DFT results

Compound & System & Theory & Remark & Result \\
\hline
am-InGaZnO4 & 11 O atoms (those within 4 Å of the defect) at an O vacancy (charge 0; the missing O was bonded to 3 In and 1 Zn; nearest metals Zn at 1.6 Å, In at 1.6 Å, In at 2.3 Å, In at 2.5 Å and Ga at 3.6 Å) & DFT-r2SCAN & not checked against measurements; a learned potential made the glass & average O 1s XPS binding-energy shift (initial-state approximation, referenced to the same atoms without the defect) 0.09 eV \\
amorphous mixed oxide of indium, gallium and zinc in the atomic proportions 2:1:1 & 10 O atoms (those within 4 Å of the defect) at an O vacancy (charge +2; the missing O was bonded to 2 In and 1 Zn; nearest metals In at 2.2 Å, Zn at 2.4 Å, In at 2.4 Å, In at 3.1 Å and Zn at 3.2 Å) & DFT-r2SCAN & not checked against measurements; a learned potential made the glass; without the cell's charged background, about 0.2 eV higher per unit of positive charge & average O 1s XPS binding-energy shift (initial-state approximation, referenced to the same atoms without the defect) 0.09 eV \\
amorphous mixed oxide of indium, gallium and zinc in the atomic proportions 1:1:2 & 14 O atoms (those within 4 Å of the defect) at an O vacancy holding one H (charge -1; as H on metal; the missing O was bonded to 2 In and 2 Zn; nearest metals Zn at 1.6 Å, In at 1.9 Å, Zn at 2.3 Å, In at 2.8 Å and Zn at 3.5 Å) & DFT-r2SCAN & not checked against measurements; a learned potential made the glass; metals trap two of the electrons, and in HSE06 such forms are almost never as stable as charge +1; without the cell's charged background, about 0.2 eV higher per unit of positive charge & average O 1s XPS binding-energy shift (initial-state approximation, referenced to the same atoms without the defect) 0.03 eV \\
amorphous mixed oxide of indium, gallium and zinc in the atomic proportions 4:2:3 & 12 O atoms (those within 4 Å of the defect) at an O vacancy (charge 0; the missing O was bonded to 1 In, 1 Ga and 1 Zn; nearest metals Ga at 1.6 Å, Zn at 1.7 Å, In at 2.3 Å, In at 3.0 Å and Zn at 3.1 Å) & DFT-r2SCAN & not checked against measurements; a learned potential made the glass & average O 1s XPS binding-energy shift (initial-state approximation, referenced to the same atoms without the defect) 0.03 eV \\
TaN(001)/amorphous HfO2/TaN(001) with an excess of 4.8 O atoms nm⁻² & model's 54 O atoms bonded to three Hf in the amorphous HfO2 in a stack & PBEsol on r2SCAN geometries & atoms' shifts narrowly missed their lab check; one small model of the interface; the stack has a lower, rebuilt form; the shift's zero is unsure by a few tenths of an eV & mean O 1s initial-state CLS with respect to the average line position 3–5.5 Å from the metal in a-HfO2 -0.03 eV; minimum initial-state O 1s core-level shift relative to the mean line in amorphous HfO2 3 to 5.5 Å from the metal -0.63 eV; maximum initial-state O 1s core-level shift relative to the mean line in amorphous HfO2 3 to 5.5 Å from the metal 0.53 eV \\
am-In2O3 & 12 O atoms (those within 4 Å of the defect) at interstitial H (charge -1; as H on metal; nearest metals In at 1.9 Å, In at 2.0 Å, In at 2.9 Å, In at 3.1 Å and In at 3.1 Å) & DFT-r2SCAN & not checked against measurements; a learned potential made the glass; usually not the lowest form at this charge; without the cell's charged background, about 0.2 eV higher per unit of positive charge & average O 1s XPS binding-energy shift (initial-state approximation, referenced to the same atoms without the defect) -0.05 eV \\
pair of Mo(110) electrodes separated by amorphous Al2O3 & model's 4 O atoms bonded to three Al and one Mo in the amorphous Al2O3 in a stack & PBEsol on r2SCAN geometries & atoms' shifts narrowly missed their lab check; one small model of the interface; the stack has a lower, rebuilt form; the shift's zero is unsure by a few tenths of an eV & mean O 1s initial-state CLS with respect to the average line position 3–5.5 Å from the metal in a-Al2O3 0.37 eV; minimum initial-state O 1s core-level shift relative to the mean line in amorphous Al2O3 3 to 5.5 Å from the metal 0.27 eV; maximum initial-state O 1s core-level shift relative to the mean line in amorphous Al2O3 3 to 5.5 Å from the metal 0.48 eV \\
amorphous In-Ga-Zn oxide (In:Ga:Zn = 1:3:2) & 13 O atoms (those within 4 Å of the defect) at interstitial H (charge -1; as H on metal; nearest metals Zn at 1.6 Å, Ga at 2.2 Å, Zn at 2.7 Å, Ga at 2.9 Å and In at 3.0 Å) & DFT-r2SCAN & not checked against measurements; a learned potential made the glass; usually not the lowest form at this charge; without the cell's charged background, about 0.2 eV higher per unit of positive charge & average O 1s XPS binding-energy shift (initial-state approximation, referenced to the same atoms without the defect) -0.02 eV \\
amorphous mixed oxide of indium, gallium and zinc in the atomic proportions 3:1:2 & 96 O atoms, defect-free, quenched sample 7 & DFT-r2SCAN & not checked against measurements; a learned potential made the glass & average initial-state O 1s binding energy shift of the 19 atoms bonded to 3 In and 1 Zn, relative to the average over all O atoms -0.09 eV; initial-state ΔBE(O 1s), avg. of the 11 atoms bonded to 4 In vs. avg. of all O 0.00 eV; mean initial-state ΔEB(O 1s) of the 8 atoms bonded to 1 In, 1 Ga and 1 Zn (vs. mean of all O) -0.16 eV; mean initial-state ΔEB(O 1s) of the 7 atoms bonded to 1 In, 1 Ga and 2 Zn (vs. mean of all O) 0.36 eV \\
HfO2 on (0001)-oriented GaN & model's 2 O atoms bonded to one Ga and one Hf in the amorphous HfO2 in a stack & PBEsol on HSE06 geometries & atoms' shifts narrowly missed their lab check; one small model of the interface & mean initial-state O 1s binding energy shift relative to the average in the amorphous HfO2 interior -0.57 eV; lowest initial-state O 1s BE shift with respect to the average line position inside the a-HfO2 -0.64 eV; maximum initial-state O 1s core-level shift relative to the mean line inside the amorphous HfO2 -0.49 eV \\
non-crystalline HfO2 layer over a non-crystalline InGaZnO4 underlayer & model's 2 O atoms bonded to two Zn and one In in the amorphous InGaZnO4 in a stack & PBEsol on HSE06 geometries & atoms' shifts narrowly missed their lab check; one small model of the interface & mean initial-state O 1s binding energy shift relative to the average in the amorphous InGaZnO4 interior -0.44 eV; lowest initial-state O 1s BE shift with respect to the average line position inside the a-InGaZnO4 -0.81 eV; maximum initial-state O 1s core-level shift relative to the mean line inside the amorphous InGaZnO4 -0.07 eV \\
amorphous mixed oxide of indium, gallium and zinc in the atomic proportions 5:1:3 & 12 O atoms (those within 4 Å of the defect) at interstitial H (charge -1; as H on metal; nearest metals In at 1.8 Å, In at 2.1 Å, Zn at 2.3 Å, In at 3.2 Å and In at 3.3 Å) & DFT-r2SCAN & not checked against measurements; a learned potential made the glass; usually not the lowest form at this charge; includes a lasting rearrangement of the glass; without the cell's charged background, about 0.2 eV higher per unit of positive charge & average O 1s XPS binding-energy shift (initial-state approximation, referenced to the same atoms without the defect) -0.01 eV \\
a-InZnO (In:Zn = 1:5) & 12 O atoms (those within 4 Å of the defect) at an O vacancy holding one H (charge -1; as H on metal; the missing O was bonded to 4 Zn; nearest metals Zn at 1.8 Å, Zn at 1.9 Å, Zn at 2.1 Å, Zn at 2.7 Å and Zn at 3.1 Å) & DFT-r2SCAN & not checked against measurements; a learned potential made the glass; it may ionize in a larger cell; metals trap two of the electrons, and in HSE06 such forms are almost never as stable as charge +1; without the cell's charged background, about 0.2 eV higher per unit of positive charge & average O 1s XPS binding-energy shift (initial-state approximation, referenced to the same atoms without the defect) -0.05 eV \\
SiO2 on InGaZnO4 (both amorphous, model 2) & model's 10 O atoms bonded to two Ga and one Zn in the amorphous InGaZnO4 in a stack & PBEsol on HSE06 geometries & atoms' shifts narrowly missed their lab check; one small model of the interface & mean initial-state O 1s binding energy shift relative to the average in the amorphous InGaZnO4 interior -0.06 eV; lowest initial-state O 1s BE shift with respect to the average line position inside the a-InGaZnO4 -0.48 eV; maximum initial-state O 1s core-level shift relative to the mean line inside the amorphous InGaZnO4 0.44 eV \\
am-Ga2O3 & 15 non-hydroxyl O atoms (those within 4 Å of the defect) at interstitial H (charge -1; as a hydroxyl; nearest metals Ga at 2.4 Å, Ga at 2.7 Å, Ga at 2.8 Å, Ga at 2.9 Å and Ga at 3.1 Å) & DFT-r2SCAN & not checked against measurements; a learned potential made the glass; metals trap two of the electrons, and in HSE06 such forms are almost never as stable as charge +1; without the cell's charged background, about 0.2 eV higher per unit of positive charge & average O 1s XPS binding-energy shift (initial-state approximation, referenced to the same atoms without the defect) 0.03 eV \\
a-InZnO (In:Zn = 5:1) & 10 non-hydroxyl O atoms (those within 4 Å of the defect) at interstitial H (charge -1; as a hydroxyl; nearest metals In at 2.4 Å, In at 2.7 Å, In at 2.7 Å, In at 2.7 Å and In at 2.8 Å) & DFT-r2SCAN & not checked against measurements; a learned potential made the glass; it may ionize in a larger cell; metals trap two of the electrons, and in HSE06 such forms are almost never as stable as charge +1; without the cell's charged background, about 0.2 eV higher per unit of positive charge & average O 1s XPS binding-energy shift (initial-state approximation, referenced to the same atoms without the defect) -0.02 eV \\
amorphous mixed oxide of indium, gallium and zinc in the atomic proportions 1:2:1 & 10 O atoms (those within 4 Å of the defect) at an O vacancy (charge +2; the missing O was bonded to 3 In; nearest metals In at 2.3 Å, In at 2.5 Å, In at 2.7 Å, Ga at 3.3 Å and Ga at 3.9 Å) & DFT-r2SCAN & not checked against measurements; a learned potential made the glass; without the cell's charged background, about 0.2 eV higher per unit of positive charge & average O 1s XPS binding-energy shift (initial-state approximation, referenced to the same atoms without the defect) 0.30 eV \\
amorphous mixed oxide of indium, gallium and zinc in the atomic proportions 1:1:4 & 11 O atoms (those within 4 Å of the defect) at an O vacancy (charge 0; the missing O was bonded to 4 Zn; nearest metals Zn at 1.5 Å, Zn at 1.8 Å, Zn at 1.9 Å, Zn at 2.8 Å and Zn at 3.3 Å) & DFT-r2SCAN & not checked against measurements; a learned potential made the glass & average O 1s XPS binding-energy shift (initial-state approximation, referenced to the same atoms without the defect) 0.11 eV \\
a-InZnO (In:Zn = 1:3) & 18 non-hydroxyl O atoms (those within 4 Å of the defect) at an O vacancy holding two H (charge +2; as one H on metal and a hydroxyl; the missing O was bonded to 1 In and 3 Zn; nearest metals Zn at 2.0 Å, Zn at 2.3 Å, Zn at 2.4 Å, In at 2.4 Å and Zn at 3.2 Å) & DFT-r2SCAN & not checked against measurements; a learned potential made the glass; without the cell's charged background, about 0.2 eV higher per unit of positive charge & average O 1s XPS binding-energy shift (initial-state approximation, referenced to the same atoms without the defect) 0.21 eV \\
amorphous mixed oxide of indium, gallium and zinc in the atomic proportions 2:2:1 & 98 O atoms, defect-free, quenched sample 4 & DFT-r2SCAN & not checked against measurements; a learned potential made the glass & average initial-state O 1s binding energy shift of the 7 atoms bonded to 2 Ga and 1 Zn, relative to the average over all O atoms 0.10 eV; initial-state ΔBE(O 1s), avg. of the 3 atoms bonded to 3 Ga vs. avg. of all O -0.18 eV; average initial-state O 1s binding energy shift of the 19 atoms bonded to 2 In and 1 Ga, relative to the average over all O atoms -0.11 eV; average initial-state O 1s binding energy shift of the 4 atoms bonded to 2 In and 2 Ga, relative to the average over all O atoms 0.16 eV; mean initial-state ΔEB(O 1s) of the 5 atoms bonded to 2 In, 1 Ga and 1 Zn (vs. mean of all O) 0.16 eV; average initial-state O 1s binding energy shift of the 3 atoms bonded to 2 In and 1 Zn, relative to the average over all O atoms -0.40 eV \\
overlayer of HfO2 on (001)-oriented GaAs terminated by gallium atoms & model's 12 O atoms bonded to two Hf and one Ga in the amorphous HfO2 in a stack & PBEsol on HSE06 geometries & atoms' shifts narrowly missed their lab check; one small model of the interface & mean initial-state O 1s binding energy shift relative to the average in the amorphous HfO2 interior 0.33 eV; lowest initial-state O 1s BE shift with respect to the average line position inside the a-HfO2 -0.32 eV; maximum initial-state O 1s core-level shift relative to the mean line inside the amorphous HfO2 0.61 eV \\
TiN(001)/amorphous Ta2O5/TiN(001) with an excess of 5.2 O atoms nm⁻² & model's 65 O atoms bonded to two Ta in the amorphous Ta2O5 in a stack & PBEsol on r2SCAN geometries & atoms' shifts narrowly missed their lab check; one small model of the interface; the shift's zero is unsure by a few tenths of an eV & mean O 1s initial-state CLS with respect to the average line position 3–5.5 Å from the metal in a-Ta2O5 -0.08 eV; minimum initial-state O 1s core-level shift relative to the mean line in amorphous Ta2O5 3 to 5.5 Å from the metal -0.73 eV; maximum initial-state O 1s core-level shift relative to the mean line in amorphous Ta2O5 3 to 5.5 Å from the metal 0.84 eV \\
a-InZnO (In:Zn = 2:1) & 12 non-hydroxyl O atoms (those within 4 Å of the defect) at interstitial H (charge +1; as a hydroxyl; nearest metals In at 2.6 Å, Zn at 2.6 Å, In at 2.7 Å, In at 3.1 Å and In at 3.2 Å) & DFT-r2SCAN & not checked against measurements; a learned potential made the glass; includes a lasting rearrangement of the glass; without the cell's charged background, about 0.2 eV higher per unit of positive charge & average O 1s XPS binding-energy shift (initial-state approximation, referenced to the same atoms without the defect) 0.12 eV \\
a-HfO2/a-SiO2 capacitor with TiN(001) top and bottom electrodes and an extra 1.7 O atoms per nm² & model's 2 O atoms bonded to two Si in the amorphous HfO2 in a stack & PBEsol on r2SCAN geometries & atoms' shifts narrowly missed their lab check; one small model of the interface; the shift's zero is unsure by a few tenths of an eV & mean O 1s initial-state CLS with respect to the average line position 3–5.5 Å from the metal in a-HfO2 0.15 eV; minimum initial-state O 1s core-level shift relative to the mean line in amorphous HfO2 3 to 5.5 Å from the metal -0.25 eV; maximum initial-state O 1s core-level shift relative to the mean line in amorphous HfO2 3 to 5.5 Å from the metal 0.56 eV \\